Calculated properties

Within r2SCAN meta-GGA, TmAu (#221) is found to have a magnetization M of 0.8 Bohr magnetons per atom.
As measured, InAs (F-43m) has a Young's modulus of 74 GPa and a Poisson's ratio of 0.3. As measured, InAs (zincblende, F-43m) has a shear modulus of 31.4 GPa (isotropic polycrystal average). Within MACE-MPA-0 (machine-learned potential), rock-salt InAs (Fm-3m) is found to have a Voigt–Reuss–Hill shear modulus of 26.87 GPa, an E_VRH of 70.61 GPa, a C11 of 123.1 GPa, a C12 of 33.33 GPa, a C44 of 18.81 GPa and a VRH Poisson's ratio of 0.314.
Al4Te2SeS (#156) (-3% biaxial strain in the (0001) plane) was studied in PBE+D3(BJ), where its average volume per atom equals 25 Å³/atom.
A sheet of CuAlI4 (+0.5% biaxial strain in its plane) was studied in GLLB-SC, where its conduction-band effective mass equals 0.56 m_0.